Ca2Cd6SiGe (space group No. 99) by revPBE+D3(BJ) (remark: doubtful: it includes the strain energy of another functional's geometry) → E_mix (ref. CaCd3Si and CaCd3Ge, both P4/nmm) 0.735 meV per atom